## the gas-phase reaction AsCl2(NEt2) → AsCl2 + NEt2
ωB97M(2)//PBE0-D3(BJ) results
remark: not checked against measurements
BDE at 298 K: 257.8 kJ/mol

## gas-phase reaction Ti(OMe)4(NH2Me) → Ti(OMe)4 + MeNH2
r2SCAN-D4//PBE0-D3(BJ) results
remark: not checked against measurements
BDE at 298 K: 56.3 kJ/mol

## gas-phase reaction NbCl5(thf) → NbCl5 + THF, thf: tetrahydrofuran
PBE0-D3(BJ) results
remark: not checked against measurements
BDE at 298 K: 86.5 kJ/mol
reaction entropy ΔSr (298 K, 1 bar): 174 J/(mol K)

## gas-phase reaction Mn(allyl)2 → Mn(allyl) + allyl
ωB97M(2)//PBE0-D3(BJ) results
remark: not checked against measurements; a ground state's spin is unsure
BDE at 298 K: 255.0 kJ/mol

## gas-phase reaction GaF → Ga + F
PBE0-D3(BJ) results
remark: not checked against measurements
BDE at 298 K: 565.5 kJ/mol
reaction entropy ΔSr (298 K, 1 bar): 100 J/(mol K)

## gas-phase reaction IrCp(CO)2 → IrCp(CO) + CO
ωB97M-V//PBE0-D3(BJ) results
remark: not checked against measurements; a ground state's spin is unsure
BDE at 298 K: 271.4 kJ/mol
ΔG (298 K, 1 bar): 222 kJ/mol
ΔG (500 K, 1 bar): 187 kJ/mol
ΔG (700 K, 1 bar): 153 kJ/mol

## gas-phase reaction BCl(NH2)2 → BCl(NH2) + NH2
CCSD(T)//PBE0-D3(BJ) results
remark: not checked against measurements
BDE at 298 K: 532.8 kJ/mol

## gas-phase reaction BH2(NH2) → BH(NH2) + H
r2SCAN-D4//PBE0-D3(BJ) results
remark: not checked against measurements
BDE at 298 K: 421.9 kJ/mol

## the gas-phase reaction VHCl3 → VCl3 + H
ωB97M-V//PBE0-D3(BJ) results
remark: not checked against measurements; unsure, as CCSD(T) disagrees
BDE at 298 K: 164.3 kJ/mol
ΔG (298 K, 1 bar): 133 kJ/mol
ΔG (500 K, 1 bar): 111 kJ/mol
ΔG (700 K, 1 bar): 89 kJ/mol

## gas-phase reaction CoCl(CO)4 → Co(CO)4 + Cl
CCSD(T)//PBE0-D3(BJ) results
remark: a ground state's spin is unsure; a large T1 diagnostic
BDE at 298 K: 246.5 kJ/mol

## the gas-phase reaction TaCl4(OPh) → TaCl4 + OPh
PBE0-D3(BJ) results
remark: not checked against measurements
BDE at 298 K: 304.5 kJ/mol
reaction entropy ΔSr (298 K, 1 bar): 182 J/(mol K)

## gas-phase reaction Co(MeCp)(chd) → Co(MeCp) + chd, chd: 1,3-cyclohexadiene
PBE0-D3(BJ) results
remark: not checked against measurements
BDE at 298 K: 242.3 kJ/mol
reaction entropy ΔSr (298 K, 1 bar): 209 J/(mol K)

## gas-phase reaction ReF4 → ReF3 + F
r2SCAN-D4//PBE0-D3(BJ) results
BDE at 298 K: 476.9 kJ/mol

## gas-phase reaction Si(NEtMe)(OMe)3 → Si(OMe)3 + NEtMe
PBE0-D3(BJ) results
remark: not checked against measurements
BDE at 298 K: 404.2 kJ/mol
reaction entropy ΔSr (298 K, 1 bar): 204 J/(mol K)

## gas-phase reaction Rh(Me-amd)(C2H4)2 → Rh(C2H4)2 + Me-amd, Me-amd: N,N'-dimethylacetamidinato
PBE0-D3(BJ) results
remark: not checked against measurements
BDE at 298 K: 302.7 kJ/mol
reaction entropy ΔSr (298 K, 1 bar): 188 J/(mol K)

## gas-phase reaction YCl2(OiPr) → YCl2 + OiPr
ωB97M(2)//PBE0-D3(BJ) results
remark: not checked against measurements
BDE at 298 K: 495.7 kJ/mol

## gas-phase reaction TeMe(iBu) → TeMe + iBu
r2SCAN-D4//PBE0-D3(BJ) results
remark: spin-orbit coupling is treated only roughly
BDE at 298 K: 194.7 kJ/mol

## gas-phase reaction ZrCl(NH2)3 → ZrCl(NH2)2 + NH2
ωB97M(2)//PBE0-D3(BJ) results
remark: not checked against measurements
BDE at 298 K: 418.2 kJ/mol

## gas-phase reaction Ir(allyl)(CO)3 → Ir(CO)3 + allyl
ωB97M(2)//PBE0-D3(BJ) results
remark: not checked against measurements
BDE at 298 K: 298.0 kJ/mol

## gas-phase reaction SnMe3F → SnMe2F + Me
PBE0-D3(BJ) results
BDE at 298 K: 283.7 kJ/mol
reaction entropy ΔSr (298 K, 1 bar): 164 J/(mol K)

## gas-phase reaction SiH3(iBu) → SiH3 + iBu
CCSD(T)//PBE0-D3(BJ) results
BDE at 298 K: 353.4 kJ/mol

## gas-phase reaction GeMe2Cl2 → GeMe2Cl + Cl
PBE0-D3(BJ) results
BDE at 298 K: 412.3 kJ/mol
reaction entropy ΔSr (298 K, 1 bar): 144 J/(mol K)

## gas-phase reaction W(CO)5(PH3) → W(CO)4(PH3) + CO
CCSD(T)//PBE0-D3(BJ) results
BDE at 298 K: 183.8 kJ/mol

## gas-phase reaction SeMe(SH) → SeMe + SH
ωB97M(2)//PBE0-D3(BJ) results
remark: not checked against measurements
BDE at 298 K: 240.0 kJ/mol

## gas-phase reaction BH2(NHtBu) → BH2 + NHtBu
ωB97M(2)//PBE0-D3(BJ) results
remark: not checked against measurements
BDE at 298 K: 578.0 kJ/mol

## gas-phase reaction Zr(MeCp)2Me(OMe) → Zr(MeCp)2(OMe) + Me
r2SCAN-D4//PBE0-D3(BJ) results
remark: not checked against measurements
BDE at 298 K: 229.7 kJ/mol

## gas-phase reaction Mo(NtBu)2(Me-amd)2 → Mo(NtBu)2(Me-amd) + Me-amd, Me-amd: N,N'-dimethylacetamidinato
ωB97M(2)//PBE0-D3(BJ) results
remark: not checked against measurements
BDE at 298 K: 306.8 kJ/mol

## gas-phase reaction AlMe2Cl(thf) → AlMe2Cl + THF, thf: tetrahydrofuran
PBE0-D3(BJ) results
remark: this method missed its lab check
BDE at 298 K: 110.5 kJ/mol
reaction entropy ΔSr (298 K, 1 bar): 178 J/(mol K)

## gas-phase reaction TeCl(NEtMe) → TeCl + NEtMe
PBE0-D3(BJ) results
remark: not checked against measurements; spin-orbit coupling is treated only roughly
BDE at 298 K: 186.7 kJ/mol
reaction entropy ΔSr (298 K, 1 bar): 170 J/(mol K)

## the gas-phase reaction BI2 → BI + I
PBE0-D3(BJ) results
remark: not checked against measurements
BDE at 298 K: 236.4 kJ/mol
reaction entropy ΔSr (298 K, 1 bar): 105 J/(mol K)

## gas-phase reaction ZnFCl → ZnF + Cl
CCSD(T)//PBE0-D3(BJ) results
BDE at 298 K: 430.0 kJ/mol

## gas-phase reaction GaCl2(OMe) → GaCl(OMe) + Cl
ωB97M-V//PBE0-D3(BJ) results
remark: not checked against measurements
BDE at 298 K: 409.3 kJ/mol
ΔG (298 K, 1 bar): 368 kJ/mol
ΔG (500 K, 1 bar): 339 kJ/mol
ΔG (700 K, 1 bar): 311 kJ/mol